r²SCAN gives ABW-type CsAlSiO4 a 5p-projected electron count per Cs site in the occupied bands of 5.9, a normalized first moment of the occupied Cs 5p projected density of states about the VBM of -6.29 eV, a 3p-projected electron count per Al site in the occupied bands of 0.8, a normalized first moment of the occupied Al 3p projected density of states about the VBM of -3.73 eV, a 3p-projected electron count per Si site in the occupied bands of 0.9 and a normalized first moment of the occupied Si 3p projected density of states about the VBM of -3.94 eV. r²SCAN gives BaMg3GeN4 in Cm a stiffness coefficient c44 of 76.5 GPa, a stiffness coefficient c55 of 83.3 GPa, a stiffness coefficient c66 of 84.6 GPa, a stiffness coefficient c15 of 2.1 GPa, a stiffness coefficient c25 of 0.2 GPa and a stiffness coefficient c35 of -7.9 GPa. r²SCAN predicts that Cu3Ag2Ga8 in P2/m has an interband contribution to ε2 at 0.5 eV of 92, an interband contribution to ε2 at 0.75 eV of 69, an interband contribution to ε2 at 1 eV of 50, an interband contribution to ε2 at 1.25 eV of 43, an interband contribution to ε2 at 1.5 eV of 39 and an interband contribution to ε2 at 2 eV of 28. r²SCAN gives CrFeRh4Ga2 in P4/mmm a local magnetic moment on Cr of 2.89 μB, a local magnetic moment on Fe of 3.42 μB and a local magnetic moment on Rh of 0.45 μB. r²SCAN gives BaZn3Sn4O12 in Im-3 a computed Eg^dir of 1.87 eV and a bandgap calculated with spin–orbit coupling (SOC) of 1.88 eV. r²SCAN predicts that MgCuP in P63mc has a stiffness coefficient c11 of 174 GPa, a stiffness coefficient c12 of 97.0 GPa, a stiffness coefficient c13 of 57.3 GPa, a stiffness coefficient c33 of 124 GPa and a stiffness coefficient c44 of 51.9 GPa. r²SCAN predicts that Mg15Si in P-6m2 has a worst-axis ρ0λ of 15.6 ×10⁻¹⁶ Ω m². r²SCAN gives TiCo2 in P63/mmc an interband contribution to ε2 at 0.5 eV of 103, an interband contribution to ε2 at 0.75 eV of 82, an interband contribution to ε2 at 1 eV of 54, an interband contribution to ε2 at 1.25 eV of 44, an interband contribution to ε2 at 1.5 eV of 32 and an interband contribution to ε2 at 2 eV of 23. r²SCAN gives LaRuSn2 in Cmcm a worst-axis ρ0λ of 29.0 ×10⁻¹⁶ Ω m². r²SCAN gives β-manganese monoboride a fractional change in magnetic moment per fractional change in volume of 0.85 and a bulk modulus under hydrostatic loading of 268 GPa. r2SCAN+rVV10 predicts that Sn(PF6)F in P1 has an energy offset between the first and second valence bands of 0.38 eV. r2SCAN+U gives Na2ZnMn2O6 in C2/m a hole mass 14° off the a-axis of 2.3 m0, a m*h,b of 9.4 m0 and a hole effective mass at 14° from the normal to the ab plane of 14 m0. r²SCAN predicts that Sr2ScInS5 in Cmc21 has an average QTAIM atomic volume of Sr of 18.8 Å³, an average QTAIM atomic volume of Sc of 10.5 Å³, an average QTAIM atomic volume of In of 17.2 Å³ and an average QTAIM atomic volume of S of 29.6 Å³. r²SCAN predicts that Ba2Ir3PtSn4 in P-4m2 has a mean Bader charge on barium atoms of 1.30 e, a mean Bader charge on iridium atoms of -1.24 e, a mean Bader charge on platinum atoms of -0.98 e and a mean Bader charge on tin atoms of 0.53 e. r2SCAN+U gives V2O3(OH) in Pm a distance between the nearest oxygen and hydrogen atoms of 0.98 Å and a distance between the nearest vanadium and oxygen atoms of 1.79 Å. r2SCAN+rVV10 predicts that La4N2Te2Se in C2/m has an electron density-of-states effective mass of 1.8 m0, a conduction band effective density of states Nc at 300 K of 6.2e+19 cm^-3, a splitting between the lowest and second-lowest conduction bands of 1.07 eV, a mh* of 0.66 m0, a hole DOS mass mdh of 1.1 m0 and an effective density of states for holes at T = 300 K of 2.8e+19 cm^-3.